Simulation summary

- Rb2Zn2Se2S in C2/m: r2SCAN+rVV10 hole mass (along b) 0.46 m_e, hole mass (at 18° from the normal to the ab plane) 3.6 m_e
- C24H16Cu4N30 in P-1: r2SCAN+rVV10 hole mass (at 4° from a) 14 m_e, hole mass (at 8° from the normal to the ab plane) 49 m_e
- AgTaO<sub>3</sub> in R-3, No. 148: DFT (r2SCAN) hole mass (in the ab plane) 4.0 m_e, hole mass (along c) 1.6 m_e
- Pb<sub>3</sub>O<sub>2</sub>(CO<sub>3</sub>) in Pnma, No. 62: r2SCAN+rVV10 hole mass (along b) 1.4 m_e, hole mass (along a) 1.7 m_e, hole mass (along c) 7.0 m_e